DFT results

With r2SCAN+rVV10, we obtain for the etch step *Ga + *NH2 + HCl(g) → *Ga-Cl + NH3(g) (HCl turning NH2 into NH3; once the site has reacted with 2 HCl) on clean (10-10) facet of GaN (A_cell = 0.99 nm²) a length of the newly formed Ga–Cl bond in the product of 2.28 Å.